r2SCAN molecular dynamics run on rearranged form of amorphous Al2O3 with OH, then modified (OH replaced by Cl: 5.4 per nm²), recoil ejection of AlCl from the surface, kick along the outward normal to the group fragment of 1 Al and 1 Cl as a whole with ligands that it shared with its neighbours, which has 3 Al-O and 1 Cl-Al bonds to the surface and whose Al lies 3.80 Å below the highest atom, 1.11 nm² cell at 0 K, one trajectory after a recoil of 28.84 eV (remark: a learned potential made the glass) finished: greatest force pulling the fragment of 1 Al and 1 Cl back = 7.06 eV/Å, rise of the fragment of 1 Al and 1 Cl at the greatest force = 1.22 Å, angle of its flight from the normal (as the fragment of 1 Al and 1 Cl comes clear) = 14 degrees, kinetic energy of its lateral motion (as the fragment of 1 Al and 1 Cl comes clear) = 0.50 eV, kinetic energy of its rotation and vibration (as the fragment of 1 Al and 1 Cl comes clear) = 1.47 eV, kinetic energy of the slab (as the fragment of 1 Al and 1 Cl comes clear) = 3.25 eV